FeIr (P63/mmc) / r²SCAN / V/N: 13.3 Å3/atom
Al2Ge2O7 (P2/m) / r²SCAN / mass density: 4.88 g/cm^3 / formation energy ΔEcp relative to the most competing phases: 20 meV per atom / cohesive energy: 5.65 eV per atom